Computed values

[r2SCAN meta-GGA] ZrOsP (zirconium osmium phosphide) (Pnma, No. 62): Im ε_inter at ħω = 3 eV = 18, Im ε_inter at ħω = 5 eV = 13
[r2SCAN meta-GGA] Ca-Cu-Zn compound Ca3Cu2Zn (P4/mmm, No. 123): Im ε_inter at ħω = 0.5 eV = 26, Im ε_inter at ħω = 0.75 eV = 10, Im ε_inter at ħω = 1 eV = 3.7, Im ε_inter at ħω = 1.25 eV = 2.9, Im ε_inter at ħω = 1.5 eV = 3.0, Im ε_inter at ħω = 2 eV = 6.5
[r2SCAN meta-GGA] Ni-Pt-Ag compound NiPt2Ag (R-3m, No. 166): Im ε_inter at ħω = 0.5 eV = 65, Im ε_inter at ħω = 0.75 eV = 46, Im ε_inter at ħω = 1 eV = 32, Im ε_inter at ħω = 1.25 eV = 27, Im ε_inter at ħω = 1.5 eV = 22, Im ε_inter at ħω = 2 eV = 15
[r2SCAN meta-GGA] Sc-Ni-Rh compound Sc2NiRh (P4/mmm, No. 123): Im ε_inter at ħω = 3 eV = 9.1, Im ε_inter at ħω = 5 eV = 12